DFT results

* rhombohedral bismuth ferrite in R3c, +3.6% biaxial strain in the (0001) plane: PBE calculated band gap 1.1 eV
* GeP8Si5 in Pm: PET-OMAD-S (machine-learned potential) E_form 0.1 eV/atom
* vacancy-ordered double perovskite cesium hexachlorotungstate(IV): PBEsol density ρ 4.139 g cm⁻³, mean NN distance 2.643 Å, mean distance d_avg of the 6 nearest atoms from the W site 2.366 Å
* AgInSb2 in C2/m: PBE volume per atom 26 Å³ per atom
* fcc gold: RPBE electronic DOS in a window of about ±0.2 eV centered on the Fermi energy 0.290 states/eV per atom, ⟨vF⟩ 13.59 10⁵ m/s, Hill-averaged shear modulus GH 19.83 GPa, Hill Young's modulus EH 56.39 GPa, single-crystal elastic constant C11 132.8 GPa, single-crystal elastic constant C12 114.0 GPa [expt.: shear modulus = 28 GPa (fcc, 293 K), Young's modulus = 82.7 GPa (298 K), C11 = 187 GPa (single crystal, 298 K), C12 = 157 GPa (single crystal, 298 K, adiabatic)]
* B2S2Te in I41md: PET-OMat-S (machine-learned potential) single-crystal elastic constant C44 50.73 GPa, Poisson's ratio from the Hill-averaged bulk and shear moduli 0.200, isotropic aggregate VP 5.970 km/s, S-wave velocity of the polycrystalline material 3.657 km/s, Debye temperature derived from elastic moduli 466.9 K
* BiCeCu in F-43m: PBE density ρ 8.879 g cm⁻³, mean NN distance 2.926 Å, unit cell dimension a 6.758 Å, mean distance d_avg of the 8 nearest atoms from the Cu site 2.926 Å
* Al3InO6 in Cm: SevenNet-0 (machine-learned potential) incompressibility 154 GPa